Compound & Space group & System & Theory & Aluminum-27 nuclear quadrupole coupling eQV_zz/h [MHz] & net unpaired spin inside the atomic Voronoi polyhedron [electrons] \\
\hline
alpha-aluminium oxide & No. 167 & Zn–Zr defect pair (Zn$_{\mathrm{Al}}$–Zr$_{\mathrm{Al}}$), charge -1, spin 1/2, about C1 symmetry, nucleus: Al with 6 O at 1.78 to 2.01 Å, 3.64 Å from the atom with the most spin & DD-PBE0 on HSE06 geometries & -6.93 & 0.004 \\
aluminium nitride (AlN) & - & Cr dopant on an Al site (Cr$_{\mathrm{Al}}$), charge +1, spin 1, about C3v symmetry, nucleus: Al with 4 N at 1.88 to 1.92 Å, 4.95 Å from the atom with the most spin & DD-PBE0 on HSE06 geometries & 3.60 & 0.000 \\